r2SCAN+SOC predicts that a neutral Pd vacancy (site 3 of 4) in Pt2Pd8Bi (space group P-1) (33-atom cell, from the pure elements) (remark: doubtful: it includes the strain energy of another functional's geometry) has a formation enthalpy of 0.8 eV.
r²SCAN predicts that Mg5AgSn4 (space group P4/mmm, No. 123) has a N(E) within ~0.2 eV of EF of 0.371 states/eV per atom.
EAM (force field) gives Pt (space group Fm-3m) a K0 of 237 GPa. In experiments on Pt (Fm-3m), the bulk modulus is 276 GPa (fcc, 298 K, annealed).
r2SCAN+D3(BJ) predicts that NbWSe4 (space group Pm, No. 6) has a calculated band gap of 0.0 eV.
r²SCAN gives Ba2Ir2BGe2 (space group C2/m, No. 12) a lattice parameter a of 11.87 Å, a b of 4.327 Å, a unit cell dimension c of 7.863 Å, a crystal density of 8.234 g/cm³, a mean NN distance of 2.414 Å and a conventional unit cell angle β of 125.5 degrees.
PET-OMat-S (machine-learned potential) gives the (101) surface of TlSe-type TlInTe2 (space group I4/mcm) (5.4 Å film) a surface energy per unit area of 0.1 J/m^2.
PET-OMat-S (machine-learned potential) predicts that a neutral silicon vacancy defect (site 4 of 10) in Sn3GeSi10 (space group R3m, No. 160) (vs. pure elements, 42 atoms/cell) (remark: doubtful: a label or description may not fit the structure that was computed) has a formation enthalpy of 3.2 eV.
r²SCAN predicts that Sc4PdNi2Ag (space group R-3m) has a lattice parameter a of 4.605 Å and a unit cell dimension c of 22.59 Å.
HSE06 gives the BaCaZn(110) surface (space group I4mm, No. 107) (13.6 Å thick film) a N(E) within ~0.2 eV of EF of 0.775 states/eV per atom.
HSE06 predicts that Pd substituting for Co in Ta2Co (space group I4/mcm) (1 in 8) has a substitution energy of -0.4 eV.
HSE06 predicts that Mg2ScZn (space group P4mm, No. 99) has a calculated band gap of 0.0 eV.
PBEsol predicts that YScInN3 (space group Imm2) has a lattice parameter a of 3.310 Å, a b of 4.694 Å and a unit cell dimension c of 9.823 Å.
PBEsol predicts that a slab model of the (001) surface of Pd2Al (≈15 Å thick, Pd → Au substitution at the outermost Pd sites) (remark: doubtful) has a N(E) within ~0.2 eV of EF of 0.358 states/eV per atom.
r2SCAN+D3(BJ) predicts that a sheet of In2Ga6Se7S (space group Cm) (1 layer) has an ionisation energy of 6.0 eV.
r2SCAN+SOC predicts that Hf substituting for Ta (4-fold site) in Ta5B2Ge (space group Fmmm) (1 in 20) has a N(E) within ~0.4 eV of EF of 0.367 states/eV per atom.
r²SCAN gives neutral antisite cobalt on the germanium sublattice in Ba3Co4Ge4 (space group I-43m, No. 217) (33-atom supercell) (remark: doubtful: the cells may be in different spin or electronic states, so their differences needn't come from the stated change) a N(E) within ~0.4 eV of EF of 0.618 states/eV per atom.